Calculated properties

We ran MACE-MPA-0 (machine-learned potential) on SrAg2GaGe (I4mm, No. 107) (remark: without LO-TO splitting) and found that its highest optical phonon frequency at Γ is 173 cm-1.
We ran PET-MAD-S 1.6 (machine-learned potential) on RhIn4 (P4/mmm, No. 123) (remark: without LO-TO splitting) and found that its highest optical phonon frequency at Γ is 184 cm-1.
When BaSrCrO4 (P21/m, No. 11) is calculated with SevenNet-l3i5 (machine-learned potential) (remark: without LO-TO splitting), the highest optical phonon frequency at Γ is 727 cm-1.
We ran GGA-PBEsol on FeNbGe2 (P4/nmm, No. 129) (remark: without LO-TO splitting) and found that its highest optical phonon frequency at Γ is 275 cm-1.
We ran GGA-PBEsol on NbAuAl (P63/mmc, No. 194) (remark: without LO-TO splitting) and found that its highest optical phonon frequency at Γ is 334 cm-1.
We ran PET-OMat-S (machine-learned potential) on Sr2NiCuP2 (P-6m2) (remark: without LO-TO splitting) and found that its highest optical phonon frequency at Γ is 286 cm-1.
When Mg2VI6 (P-31m, No. 162) is calculated with PET-OMat-S+D3(BJ) (machine-learned potential) (remark: without LO-TO splitting), the highest optical phonon frequency at Γ is 250 cm-1.
We ran GGA-PBEsol on YPtNi (P-62m, No. 189) (remark: without LO-TO splitting) and found that its highest optical phonon frequency at Γ is 276 cm-1.
When YCu2Zn (Pnma, No. 62) is calculated with MACE-MPA-0 (machine-learned potential) (remark: without LO-TO splitting), the highest optical phonon frequency at Γ is 187 cm-1.
When GaAlPSb (P2/m, No. 10) is calculated with GGA-PBEsol (remark: without LO-TO splitting), the highest optical phonon frequency at Γ is 402 cm-1.
When In4AlAsSb4 (Imm2) is calculated with SevenNet-0+D3(BJ) (machine-learned potential) (remark: without LO-TO splitting), the highest optical phonon frequency at Γ is 295 cm-1.
We ran GGA-PBEsol on NaLi2CrO4 (I-42m, No. 121) (remark: without LO-TO splitting) and found that its highest optical phonon frequency at Γ is 810 cm-1.
We ran SevenNet-l3i5 (machine-learned potential) on Pt4Cu3 (I4/mmm) (remark: without LO-TO splitting) and found that its highest optical phonon frequency at Γ is 238 cm-1.
When Rb3TaSe2Po2 (Fmm2) is calculated with DFT-LDA (remark: without LO-TO splitting), the highest optical phonon frequency at Γ is 284 cm-1.
When RhCu4Zn5 (P4/mmm, No. 123) is calculated with GGA-PBEsol (remark: without LO-TO splitting), the highest optical phonon frequency at Γ is 224 cm-1.
When CsSnF3 (Pnma) is calculated with PET-MAD-S 1.6 (machine-learned potential) (remark: without LO-TO splitting), the highest optical phonon frequency at Γ is 473 cm-1.
We ran PET-OMat-S (machine-learned potential) on Co4GaSe8 (F-43m, No. 216) (remark: without LO-TO splitting) and found that its highest optical phonon frequency at Γ is 282 cm-1.
We ran GGA-PBEsol on Mo4Cr5 (I4/mmm, No. 139) (remark: without LO-TO splitting) and found that its highest optical phonon frequency at Γ is 335 cm-1.
When BaZnAl3 (I-4m2, No. 119) is calculated with MACE-MPA-0 (machine-learned potential) (remark: without LO-TO splitting), the highest optical phonon frequency at Γ is 287 cm-1.
When CaIr2In7 (I4/mmm, No. 139) is calculated with GGA-PBEsol (remark: without LO-TO splitting), the highest optical phonon frequency at Γ is 210 cm-1.
We ran GGA-PBEsol on V7Rh (I4/mmm) (remark: without LO-TO splitting) and found that its highest optical phonon frequency at Γ is 316 cm-1.
We ran GGA-PBEsol on BeHg5Te6 (Cm, No. 8) (remark: without LO-TO splitting) and found that its highest optical phonon frequency at Γ is 401 cm-1.
When Mn3Co4Ga (I4/mmm) is calculated with GGA-PBEsol (remark: without LO-TO splitting), the highest optical phonon frequency at Γ is 310 cm-1.
When NbMo2Pt (Ama2, No. 40) is calculated with MACE-MPA-0 (machine-learned potential) (remark: without LO-TO splitting), the highest optical phonon frequency at Γ is 190 cm-1.
When Ag8Zn2Ga (C2/m, No. 12) is calculated with PET-OMat-S (machine-learned potential) (remark: without LO-TO splitting), the highest optical phonon frequency at Γ is 151 cm-1.
We ran Stillinger-Weber (force field) on ordered Hg0.4Zn0.6Te (I-4m2, No. 119) (remark: without LO-TO splitting) and found that its highest optical phonon frequency at Γ is 273 cm-1.
When In2GaAsSb2 (I-4m2) is calculated with MACE-MPA-0 (machine-learned potential) (remark: without LO-TO splitting), the highest optical phonon frequency at Γ is 200 cm-1.
When ZrInTe (I4/mmm, No. 139) is calculated with GGA-PBEsol (remark: without LO-TO splitting), the highest optical phonon frequency at Γ is 206 cm-1.
We ran GGA-PBEsol on Cd3HgZnS5 (R3m, No. 160) (remark: without LO-TO splitting) and found that its highest optical phonon frequency at Γ is 322 cm-1.
When IrCu3 (P4/nmm, No. 129) is calculated with GGA-PBEsol (remark: without LO-TO splitting), the highest optical phonon frequency at Γ is 254 cm-1.
When IrPt4Pd3 (I4/mmm) is calculated with GGA-PBEsol (remark: without LO-TO splitting), the highest optical phonon frequency at Γ is 217 cm-1.
When V11Cr (Cmmm) is calculated with GGA-PBEsol (remark: without LO-TO splitting), the highest optical phonon frequency at Γ is 281 cm-1.